1. GaAlAsBi (space group R3m), (11-20) surface, 8.6 Å film: PBE average nearest-neighbor distance 2.557 Å, z_max − z_min of the slab's atomic positions 7.599 Å, minimum interatomic distance 2.468 Å